Calculations on a neutral Pt vacancy in NbPtCu4 in F-43m (24-atom cell) with AM05 (remark: doubtful: the average over energy may be far from the value at the Fermi level itself, and can even change the other way) yield a density of electronic states g(E) within roughly 0.4 eV on either side of the Fermi level of 0.532 states/eV per atom. With r²SCAN, we obtain for Hf substituting for Nb in Sr3Nb4O12 in Im-3 (1 in 8) a ΔE_sub of -2.3 eV. Calculations on orthorhombic In2STe2 in Imm2, no. 44 with vdW-DF-cx yield a calculated E_g of 1.1 eV. Calculations on a monoclinic La2Fe2Al2C(010) slab in C2/m, no. 12 (10.5 Å slab) with r2SCAN+rVV10 yield a work function φ of 3.6 eV. With BEEF-vdW, we obtain for a tetragonal Sc2RuNi(110) slab in P4/mmm, no. 123 (13.5 Å slab) (remark: doubtful: it includes the strain energy of another functional's geometry) a surface energy of 1.8 J/m^2. Calculations on Cd substituting for Tl in Tl2ZrF6 in P-3m1 (1 in 6) with HLE17 yield a total magnetization of the cell of 1 μ_B and a largest local spin magnetic moment μ_spin of 0.418 μ_B. With HSE, we obtain for a trigonal TiMo2(10-11) slab in P-3m1, no. 164 (8.9 Å slab) a work function φ of 3.9 eV. With GGA-PBEsol, we obtain for a neutral Ag vacancy (next to 3 Ag and 9 Au) in PdAu7Ag4 in P-1 (24-atom cell) a density of electronic states g(E) within roughly 0.4 eV on either side of the Fermi level of 0.298 states/eV per atom. With HSE, we obtain for Hg(Ag) (next to 4 Ag and 8 Pd) in monoclinic Pd4Ag3Cu in C2/m, no. 12 (site fraction 1/12) a ΔE_sub of -0.6 eV. Calculations on CoCrO4 in Cmcm with HSE yield a largest local spin magnetic moment μ_spin of 2.682 μ_B. Calculations on Fe(Ge) (6-fold site) in orthorhombic CaGe2O5 in Pbam, no. 55 (site fraction 1/8) with MGGAC yield a total magnetization of the cell of 1.988 μ_B and a largest local spin magnetic moment μ_spin of 1.815 μ_B. With r²SCAN, we obtain for triclinic In6Ga2NAs7 in P1, no. 1 a volume of 23 Å3/atom.